Simulation summary

HSE06 on r²SCAN geometries run on a-InGaO (In:Ga = 1:5), Ga atom (bonded to 4 O; 2.84 Å from the defect) at an O vacancy (charge +2; the missing O was bonded to 3 Ga; nearest metals Ga at 2.1 Å, Ga at 2.5 Å, Ga at 2.8 Å, Ga at 3.1 Å and Ga at 3.2 Å) (remark: such values missed their lab check; a learned potential made the glass; the sign means little, as η is near 1) finished: ⁷¹Ga quadrupole coupling constant (C_Q) = 14.2 MHz
RPBE-D3//r²SCAN+rVV10 run on Zr(NMe2)4 adsorbed on β-Si3N4(0001) with 6.0 OH and 6.0 NH per nm², coverage 0.67 per nm², intact (remark: not checked against measurements; the surface is metastable, as it has a lower form; at best metastable, as a reacted form is lower in r2SCAN+rVV10) finished: adsorption energy E_ads (negative = exothermic) = -0.95 eV
r²SCAN on r²SCAN+rVV10 geometries run on bare α-Al2O3(1-102), O atom (bonded to H and C, and to Al of the surface; donating 2 H bonds to O) of intact adsorbed acetylacetone (enol), coverage 0.82 per nm² (remark: at best metastable, as a reacted form is lower) finished: Bader effective charge of oxygen in the ground state = -1.31 e, q_Bader(O) with the core hole (hole charge included) = -0.81 e, adsorbate's uptake of Bader electrons in response to core ionisation (overstates the charge transfer) = 0.18
DD-PBE0 on HSE06 geometries run on 4H-carborundum, As-B pair (As_Si–B_C), 4H polytype, charge +1, spin 1/2, on the quasi-cubic site of C and the quasi-cubic site of Si, about C1 symmetry, nucleus: Si with 4 C at 1.88 to 1.91 Å, 4.77 Å from the atom with the most spin (remark: probably depends on the cell's size) finished: Voronoi spin population of the atom = 0.012 electrons
HSE06 on r²SCAN geometries run on amorphous InGaZnO_x (In/Ga/Zn molar ratio 3/1/1), H atom (of a hydroxyl; nearest O at 0.969 and 2.29 Å; its O has Zn at 1.94 Å (which has 4 O), In at 2.29 Å (5 O), In at 2.33 Å (6 O)) at interstitial H (charge +1; as a hydroxyl; nearest metals Zn at 2.3 Å, Zn at 2.5 Å, In at 2.6 Å, In at 2.8 Å and In at 2.8 Å) (remark: such values missed their lab check, which had only other elements; a learned potential made the glass; includes a lasting rearrangement of the glass) finished: C_Q(²H) = 0.290 MHz, asymmetry η_Q of the quadrupole coupling tensor = 0.06
r²SCAN+rVV10 run on five-coordinate site of α-AlF₃(011̄2), ligand transfer F* + BCl3 → Cl* + BFCl2, which hands Cl to a top Al atom (originally bonded to 5 F; already with 1 Cl in place of as many F), cell area 1.92 nm² (remark: this method missed its lab check on barriers; no saddle was found; other bonds change too; the ligand ends on another atom) finished: ΔE‡ relative to the adsorbed state = 0.59 eV
r2SCAN run on ZrC [Fm-3m], F migration by the interstitial mechanism, at rest F takes a site of C and pushes that atom out, at the highest saddle for diffusion in three dimensions, F next to 1 C finished: net Bader charge of fluorine = -0.77 e, V_Bader(F) = 7.8 Å3
r²SCAN-D4/SMD//B3LYP-D4 run on the aqueous cleavage of the Zr-O bond of Zr(OH)F2-OZr(OH)3 (a cluster model of ZrO2) by water, 3 further explicit waters, in pure water, hydrolysis (remark: this method missed its lab check; the change with temperature is unreliable; the metal has fewer neighbors than in many solids, so may react far more easily than its film; the metal may hold too few waters; ωB97M-V's barriers on metals are below measured ones; forms with a further bridge, which can be much lower, were left out) finished: log₁₀(k_TST/s⁻¹) per bond (pure H₂O, 80 °C) = 5.9, log₁₀(k_TST/s⁻¹) per bond (pure H₂O, 160 °C) = 7.1
rev-vdW-DF2 run on clean Ni(111), ordered monolayer of the amine C12H27N (R-NH2 → RNH2*, R = dodecyl), coverage 4.81 molecules nm⁻², 1 per surface cell (remark: not checked against measurements; uncertain by about 0.2 μB) finished: change in spin moment of the ferromagnetic slab upon adsorption = -0.2 μB per molecule
r2SCAN run on substitutional fluorine impurity (F_O) in an amorphous oxide of In and Zn in the atomic ratio 1:2 (remark: a learned potential made the glass; not checked against measurements; some of the neutral vacancies are shallow in r2SCAN, and may ionise in a larger cell) finished: standard deviation over sites of the Fermi level, counted upwards from the conduction band minimum, at which the ion takes two electrons and parts into a neutral O vacancy and a distant ion (charge +1) = 0.24 eV
HSE06 run on monoclinic zirconium(IV) oxide [P2₁/c], Cl-Mg pair (Cl_O–Mg_Zr), charge -2, spin 1/2, on the O site with 3 Zr at a mean 2.09 Å, about C1 symmetry, nucleus: Zr with 7 O at 2.05 to 2.29 Å, 3.29 Å from the atom with the most spin (remark: hardly checked against measurements for such a metal; the orbital term is left out, and may be large; the isotropic part lacks core polarization) finished: Zr-91 spin-dipolar hyperfine constant A_dip (A∥ = A_iso + 2A_dip) = -1.09 MHz
rev-vdW-DF2 run on reaction Ti(N(CH3)2)2Cl2* → Ti(N(CH3)2)Cl2* + N(CH3)2* on Al-terminated Al3Ti(110) precovered with 7.1 CH3 per nm², A = 1.4 nm² (remark: this method missed its lab check on clean surfaces' barriers; the layer has a lower arrangement that the search missed; the layer rearranges into a higher form than its reference, and a lower one may exist; the search may have missed a lower arrangement of the layer; the layer is metastable; only an estimate, as no saddle converged) finished: transition-state energy referenced to the vapour-phase reactant = 2.58 eV